Computed values

We ran DFT-LDA on AlB3As4 in Imm2 (remark: doubtful: it includes the strain energy of another functional's geometry) and found that its formation enthalpy is 0.54 eV/atom. When CaPb2 in P63/mmc is calculated with rSCAN, the formation enthalpy is -0.37 eV/atom. We ran PBE+D3(BJ) on trigonal InGaAlSb₃ in P3m1 (remark: doubtful: it includes the strain energy of another functional's geometry) and found that its formation enthalpy is -0.07 eV/atom. When vacancy-ordered double perovskite Cs₂SnCl₆ is calculated with GGA-PBE, the formation enthalpy is -1.56 eV/atom. When tetragonal Eu₂PdIn₈ in P4/mmm is calculated with PBE+U, the formation enthalpy is -0.39 eV/atom. We ran rSCAN on orthorhombic NaNS₂ in Imm2 (remark: doubtful: it includes the strain energy of another functional's geometry) and found that its formation enthalpy is -0.02 eV/atom. When tetragonal BaCaHf₂O₆ in P4/mmm is calculated with vdW-DF-cx (remark: doubtful: it includes the strain energy of another functional's geometry), the formation enthalpy is -3.60 eV/atom. When trigonal Cs₄BiTaF₁₂ in P-3m1 is calculated with GGA-PBE, the formation enthalpy is -2.97 eV/atom. We ran vdW-DF on orthorhombic ZrMoGeSi₃ in Amm2 and found that its formation enthalpy is -0.11 eV/atom. When Ca2BiNbO6 in P4/mmm is calculated with RPBE (remark: doubtful: it includes the strain energy of another functional's geometry), the formation enthalpy is -2.07 eV/atom. When rhombohedral MgMnPCl in R3m is calculated with PBE+D3(BJ) (remark: not the ground state), the formation enthalpy is -0.72 eV/atom. When Nb2Cu3Ag in R-3m is calculated with PET-OMat-S (machine-learned potential), the formation enthalpy is 0.24 eV/atom. We ran GGA-PBEsol on rhombohedral RhCo in R-3m (remark: doubtful: it includes the strain energy of another functional's geometry) and found that its formation enthalpy is 0.10 eV/atom. We ran rev-vdW-DF2 on HfZrW2Mo2 in Imm2 (remark: doubtful: it includes the strain energy of another functional's geometry) and found that its formation enthalpy is -0.14 eV/atom. We ran PBE+D3(BJ) on Cs5SeCl3 in P-62m (remark: doubtful: it includes the strain energy of another functional's geometry) and found that its formation enthalpy is -1.54 eV/atom. We ran vdW-DF-C09 on Ca3LaTaAl3O12 in Amm2 and found that its formation enthalpy is -3.41 eV/atom. When rhombohedral ordered CdS₀.₅Se₀.₅ in R-3m is calculated with WC, the formation enthalpy is -0.56 eV/atom. We ran MACE-MPA-0 (machine-learned potential) on cubic KAg₃Li₄S₄ in P-43m and found that its formation enthalpy is -0.73 eV/atom. We ran MACE-MPA-0 (machine-learned potential) on rhombohedral ordered In₁.₅Al₀.₅O₃ in R32 (R3 atomic arrangement with 38% mixed pairs) and found that its formation enthalpy is -2.04 eV/atom. When monoclinic NaLiI₂O₆ in Pc is calculated with r²SCAN (remark: doubtful: it includes the strain energy of another functional's geometry), the formation enthalpy is -0.83 eV/atom. We ran revTPSS on rhombohedral VNbCN in R3m (remark: doubtful: it includes the strain energy of another functional's geometry) and found that its formation enthalpy is -0.84 eV/atom. When rhombohedral PbHgTe₂ in R-3m is calculated with GGA-PBEsol, the formation enthalpy is -0.18 eV/atom. When rhombohedral Bi₂RuFeO₆ in R3 is calculated with r²SCAN (remark: doubtful: it includes the strain energy of another functional's geometry), the formation enthalpy is -1.26 eV/atom. We ran MACE-MPA-0 (machine-learned potential) on orthorhombic Ba₂SrTi₂SnO₉ in Cmmm and found that its formation enthalpy is -2.93 eV/atom. We ran DFT-LDA on hexagonal ScB₅N₆ in P-6m2 (remark: doubtful: it includes the strain energy of another functional's geometry) and found that its formation enthalpy is -0.64 eV/atom. We ran rSCAN on monoclinic ordered Sn₀.₂₅Si₀.₇₅O₂ in C2 (remark: doubtful: it includes the strain energy of another functional's geometry) and found that its formation enthalpy is -2.65 eV/atom. We ran PET-OMAD-S (machine-learned potential) on rhombohedral TlAlNP in R3m and found that its formation enthalpy is -0.19 eV/atom. When Sc2InGaN4 in P2/m is calculated with r²SCAN (remark: doubtful: it includes the strain energy of another functional's geometry), the formation enthalpy is -1.08 eV/atom. We ran DFT-LDA on monoclinic ordered NiGe₀.₅Si₀.₅ in P2₁ and found that its formation enthalpy is -0.35 eV/atom. When rhombohedral LiNbS₃ in R3c is calculated with GGA-PBE, the formation enthalpy is -0.93 eV/atom. When cubic K₂AgTiF₆ in Fm-3m is calculated with GGA-PBEsol (remark: doubtful: the cells may be in different spin or electronic states, so their differences needn't come from the stated change), the formation enthalpy is -2.62 eV/atom. We ran SevenNet-0 (machine-learned potential) on Cu5In3 in P-6m2 and found that its formation enthalpy is 0.07 eV/atom.